First-principles data

DFT (r2SCAN) predicts that brittle cleavage on a (110) plane containing an interstitial hydrogen layer in columbium (Nb) in No. 229 (3.24 H per nm² or 1 per 4 primitive cells of the plane, neutral cell, cut between atomic planes 2.34 Å apart) (remark: not checked against measurements) has a change in rigid work of separation per H atom relative to the pure crystal of -0.16 eV, a maximum traction under rigid separation of 27.3 GPa and a peak traction change Δσ_max/σ_max,0 relative to the pure crystal of 7.7 %.

hybrid DFT (HSE06) gives Sb_Al in ordered Ga0.875Al0.125As in No. 216 (an ordered alloy, with the pure elements as reservoirs) (remark: not checked against measurements) an energy of defect formation with the Fermi level at the gap centre of 2.79 eV, a most stable charge state with the Fermi level at midgap of 2 e, a defect formation energy of the +2 charge state for EF at the valence band edge of 1.30 eV, a defect formation energy of the +1 charge state for EF at the valence band edge of 2.16 eV and a defect formation energy of the 0 charge state for EF at the valence band edge of 3.42 eV.

r2SCAN+rVV10 predicts that the reaction Si-O + H2 → Si-H + H-O of one molecule with one Si-O bond in amorphous Zn2SiO4 (at one 1.61 Å bond picked as typical, with the attacked Si bonded to 4 O, and the leaving O to 1 Si and 2 Zn at angles of 118° and 148° to the bond) (remark: a learned potential made the glass; reducing the cations instead may be far more favourable; the attacked bond doesn't fully break) has a ZPE-corrected minus uncorrected reaction energy (both measured from the free gas and the empty glass) of 0.26 eV.

DFT (r2SCAN) predicts that Zn on C's site in C in Fd-3m (net spin 1 μB at charge -1 and 0 μB at charge -2) (remark: this method missed its lab check) has an E(-1/-2) - E_VBM of 2.59 eV and an E_CBM - E(-1/-2) of 1.77 eV.

HSE06 on r2SCAN+rVV10 geometries predicts that wurtzite AlN co-doped with Zn (16.7% of cation sites) and Zr (16.7% of cation sites) ((0001) film at -1% biaxial strain, one quasi-random Al32Zn8Zr8N48 cell, uniform polarization reversal through the layered hexagonal structure) (remark: not checked against measurements) has a ferroelectric switching barrier of 374.0 meV per formula unit.

DD-PBE0 on HSE06 geometries predicts that N on O's site next to a vacancy of Y in cubic Y2O3 in Ia-3 (charge 0, spin 1, on the Y site with 6 O at a mean 2.28 Å, about C1 symmetry, nucleus: O with 4 Y at 2.29 to 2.31 Å, 3.71 Å from the atom with the most spin) has an isotropic hyperfine parameter a for ¹⁷O of -0.65 MHz, an A_dip(¹⁷O) (A∥ = A_iso + 2A_dip) of -0.53 MHz and a net unpaired spin inside the atomic Voronoi polyhedron of 0.004 electrons.

B3LYP-D4/C-PCM gives the first transition state in the aqueous cleavage of the Si-Ge bond of Si(GeH3)(OH)2-GeH3 (a cluster model of SiGe) by HF2⁻ (1 further explicit water, etchant at 1 mol/L, associative path; at this point: Si-F forms) a Si-Ge bond distance (bond to the leaving group) of 2.393 Å, an imaginary frequency magnitude of 92 cm⁻¹, a length of the partially formed Si-F bond of 2.265 Å and an angle between the incoming and leaving groups at the reaction center of 79 degrees.

optB86b-vdW on r2SCAN geometries gives interstitial Fe in Ti2AlC in P63/mmc a magnetic moment on the Fe atom of 1.26 μ_B.

TASK gives N replacing O near the interface between an Al2O3 overlayer and Al0.25Ga0.75N(0001) (0.7 Å into the amorphous Al2O3 from interface 1, the Ga face, (0001), of Al0.25Ga0.75N against Al2O3, at a site bonded to 2 Al + 1 Ga) (remark: one site in one model; the same calculation in HSE06 missed its lab check) an Et − Ev (0/-1), Al0.25Ga0.75N of 1.87 eV.

r2SCAN+rVV10 predicts that a free-standing (11-20) film of 8 cation layers cut from hexagonal (P-3m1) La2O3 (indexed on a 3.9 × 3.9 × 6.1 Å cell, with 2 H2O taken up on each face per 41 Å² cell) (remark: not checked against measurements) has an interlayer separation Δz between cation planes 1 and 2 (plane 1 at the surface, two-face average) of 2.085 Å, an interlayer separation Δz between cation planes 2 and 3 (plane 1 at the surface, two-face average) of 1.945 Å, an interlayer separation Δz between cation planes 3 and 4 (plane 1 at the surface, two-face average) of 1.988 Å and an interlayer separation Δz between cation planes 4 and 5 (plane 1 at the surface, two-face average) of 1.944 Å.

ωB97M-V/SMD//B3LYP-D4 gives the aqueous cleavage of the Si-N bond of Si(OSiH3)3-NHSiH3 (a cluster model of silicon oxynitride) by F⁻ with NH4⁺ (3 further explicit waters, etchant at 1 mol/L, its parts already together, associative path) (remark: this method missed its lab check) a Gibbs free energy of the reactant complex relative to the separated reactants at 25 °C of 34.2 kJ mol⁻¹, a first transition-state free energy referenced to the reactants at infinite separation (silicon–fluorine bond formation, 25 °C) of 40.7 kJ mol⁻¹, a ΔG(INT1, adduct) at 25 °C relative to separated reactants of 20.0 kJ mol⁻¹, a free energy of the hydrogen-transfer transition state TS2 with respect to the isolated reactants at 25 °C of 51.0 kJ mol⁻¹, a ΔG of the second intermediate vs. separated reactants (adduct, 25 °C) of 22.9 kJ mol⁻¹ and a Gibbs free energy of TS3 (Si-N bond cleavage) relative to the separated reactants at 25 °C of 43.8 kJ mol⁻¹.

LAK with a full core hole on r2SCAN geometries gives an O atom (neighbours Zn at 2.02 Å (which has 4 O), In at 2.09 Å (6 O), In at 2.21 Å (6 O), In at 2.29 Å (6 O)) in amorphous In-Zn oxide (In:Zn = 5:1) (defect-free, quenched sample 6, 1 eV broadening, energy scale calibrated to ZnO's measured peak) (remark: such values missed their lab check; a learned potential made the glass) an E_onset (O K-edge, σ = 0.25 Mb) of 531.80 eV, an intensity-weighted mean energy of the O K-edge absorption (528–548 eV) of 538.18 eV, an energy position of peak 1 of 2 in the O K-edge X-ray absorption near-edge structure of 533.9 eV and an O K-edge NEXAFS peak energy (2nd peak out of 2) of 538.0 eV.

r2SCAN+rVV10 gives the band of the bend of CH bonded to two C and Cu (mixed with the C-C stretch of CH bonded to two C and Cu; the 4th highest in wavenumber of 8 such; 2 modes per cell) at the reacting site after the step RuCp2 → Ru(C5H5)* + C5H5* on uncovered (111) face of copper (0.9 nm² cell) (remark: such values missed their lab check in r2SCAN+rVV10; the product may have lower forms) an intensity-weighted average harmonic wavenumber of 995 cm⁻¹ and a harmonic freq. (deuterated, H → D) of 763 cm⁻¹.

hybrid DFT (HSE06) predicts that a nearest-neighbor Ca_Al–Ca_Al pair in alpha-aluminum(III) oxide (charge -1, spin 1/2, about C1 symmetry, nucleus: O with 2 Al at 1.85 to 1.92 Å and 2 Ca at 2.12 to 2.22 Å, with the most spin) has a spin-up minus spin-down p occupation in the atom's PAW sphere of 0.430 electrons.

PBEsol on HSE06 geometries predicts that an O vacancy (charge +2; 5.4 Å into the amorphous SiO2 from the interface; nearest its centre are Si at 2.0 Å, O at 2.0 Å and O at 2.4 Å) in a stack of SiO2 on (1-100) 4H-SiC (remark: atoms' shifts narrowly missed their lab check; one small model of the interface) has a change in O 1s binding energy on introducing the defect (initial-state model, single-atom value, highest among 3 kinds of site 2.7 Å from the defect centre) of 2.43 eV, an initial-state contribution to the defect-induced O 1s binding-energy shift of an atom 2.9 Å from the defect's center of 2.40 eV, a defect-induced Si 2p XPS binding energy shift in the initial-state approximation, averaged over 2 atoms located 3.0 Å from the center of the defect of 1.57 eV, an initial-state contribution to the defect-induced O 1s binding-energy shift of an atom 3.0 Å from the defect's center of 1.54 eV, an initial-state contribution to the defect-induced O 1s binding-energy shift of an atom 3.1 Å from the defect's center of 1.23 eV and an initial-state contribution to the defect-induced O 1s binding-energy shift of an atom 3.2 Å from the defect's center of 1.22 eV.

r2SCAN + T-matrix and Boltzmann transport predicts that Si_i in aluminium antimonide (AlSb) in No. 216 (charge +2, no free-carrier scattering) (remark: this method missed its lab check on dopants that give free carriers; the defect's scattering is probably a little low) has a defect concentration nd that lowers κL by 10% at 300 K of 3.2e+18 cm⁻³ and a defect concentration nd that lowers κL by 50% at 300 K of 5.8e+19 cm⁻³.